Calculations on Pb substituting for In in InFeF3 in Pm-3m (1 in 8) with r²SCAN-L (remark: doubtful: the cells may be in different spin or electronic states, so their differences needn't come from the stated change) yield an average DOS within approximately ±0.4 eV of the Fermi level of 0.501 states/eV per atom.

Calculations on Al substituting for V in Sr3V2O8 in R-3m (25% Al) with DFT-r2SCAN (remark: doubtful: the cell's symmetry or starting geometry may have kept it from a lower structure) yield a largest atomic spin magnetic moment of 0.452 μB.

Calculations on a Nb substitutional on Sn in Ruddlesden–Popper Ba$_{3}$Sn$_{2}$O$_{7}$ (1 of 4 replaced) with DFT-HSE06 yield a calculated largest energy gap near the Fermi level of 3.164 eV, a calculated occupied-unoccupied gap of 0.151 eV, a total spin moment per cell of 1 μB and a largest atomic spin magnetic moment of 0.532 μB.

With PET-OMat-S (machine-learned potential), we obtain for SrNiAgGe in P4/nmm a volume of 22.3 Å³ per atom.

Calculations on a neutral Sc-site vacancy (8-fold site) in Sc$_{4}$Pd$_{2}$AgIn in R$\bar{3}$m (32 atoms per supercell, pure elements as reference) with DFT-HSE06 (remark: doubtful: it includes the strain energy of another functional's geometry) yield an energy of formation of 1.95 eV.

Calculations on a neutral As vacancy (site 6 of 6) in In3Ga4PAs6 in R3m (42-atom cell, from the pure elements) with DFT (LDA) (remark: doubtful: it includes the strain energy of another functional's geometry) yield an energy of formation of 2.34 eV.

Calculations on a (110)-oriented Cs$_{2}$KCrBr$_{6}$ surface in Fm$\bar{3}$m (15.7 Å thick film) with DFT-r2SCAN yield a net magnetic moment μ of 0.30 Bohr magnetons per atom.

Calculations on a (10$\bar{1}$1)-oriented FeRh$_{4}$Si$_{2}$ surface in R$\bar{3}$m (6.9 Å thick film) with DFT-PBEsol yield an average DOS within approximately ±0.2 eV of the Fermi level of 0.615 states/eV per atom, a spin polarisation in the vicinity of the Fermi level of -14.61 % and a largest atomic spin magnetic moment of 3.017 μB.

Calculations on a (010)-oriented SrYAuSe$_{3}$ surface in P2$_{1}$/m (4.1 Å thick film) with r²SCAN+D3(BJ) yield a calculated E$_{g}$^dir of 1.663 eV.

With DFT-HSE06, we obtain for a slab cut parallel to the (11$\bar{2}$0) plane of Ir$_{2}$CoAl (t ≈ 8 Å, outermost Al atoms replaced with Cu) a calculated energy band gap of 0.00 eV.

With DFT-r2SCAN, we obtain for a Li substitutional on W in WAs$_{2}$ in C2/m (1 of 12 replaced) an a-axis length of 9.132 angstrom, a unit-cell edge length b of 3.344 angstrom, a lattice parameter c of 7.698 angstrom, an average distance from the dopant site to its 11 nearest neighbors of 2.816 angstrom and a relative change in volume per atom of 0.236 %.

With DFT-r2SCAN, we obtain for PtAg5 in P4/mmm an a-axis length of 2.856 angstrom and a lattice parameter c of 12.38 angstrom.

Calculations on CaRh$_{3}$Sn$_{2}$ in P6mm with r²SCAN+rVV10+SOC yield an average DOS within approximately ±0.4 eV of the Fermi level of 0.488 states/eV per atom.

With MACE-MPA-0 (machine-learned potential), we obtain for a Cl substitutional on I (1-fold site) in AgTl$_{2}$I$_{3}$ in R$\bar{3}$ (1 of 18 replaced) a substitutional energy of -0.47 eV.

Calculations on a (110)-oriented Sc$_{4}$ZrNi$_{5}$ surface in P4/mmm (4.4 Å thick film) with DFT-r2SCAN yield an average DOS within approximately ±0.2 eV of the Fermi level of 0.830 states/eV per atom.

With DFT-PBEsol, we obtain for a (110)-oriented Ca$_{2}$AuGa surface in P4/mmm (7.6 Å thick film) a calculated energy band gap of 0.00 eV.

Calculations on GeBi$_{4}$Te$_{7}$ in P$\bar{3}$m1 with DD-RSH-CAM yield a calculated largest energy gap near the Fermi level of 0.681 eV and a calculated occupied-unoccupied gap of 0.681 eV. Experimentally, it has a band gap of 0.21 eV (electrical resistivity).

With DFT-HSE06, we obtain for Rb$_{2}$ThSnS$_{4}$ in P2/m an a-axis length of 7.397 angstrom, a unit-cell edge length b of 4.238 angstrom and a lattice parameter c of 7.963 angstrom.

Calculations on a neutral Ge interstitial in GeSi2 in P63/mmc (36-atom cell, Si-rich) with optB86b-vdW (remark: doubtful: it includes the strain energy of another functional's geometry) yield an energy of formation of 2.94 eV.

With DFT (LDA), we obtain for Hf$_{2}$TaSe$_{3}$Te$_{3}$ in Cm an average DOS within approximately ±0.2 eV of the Fermi level of 0.408 states/eV per atom.

Calculations on a Cu substitutional on Ag in Au$_{5}$AgGa$_{2}$ in I4/mcm (1 of 4 replaced) with MACE-MPA-0 (machine-learned potential) yield a substitutional energy of 0.14 eV.

With DFT-r2SCAN, we obtain for PdAg$_{8}$ in I4/mmm an average DOS within approximately ±0.2 eV of the Fermi level of 0.239 states/eV per atom.

Calculations on a (110)-oriented CoPtNi$_{3}$ surface in I4mm (7.3 Å thick film) with HISS yield a calculated energy band gap of 0.00 eV.

Calculations on an As substitutional on Se (site 2 of 3) in Mg$_{2}$CdSe$_{3}$ in Cc (1 of 18 replaced) with DFT-PBEsol yield a substitutional energy of 2.79 eV.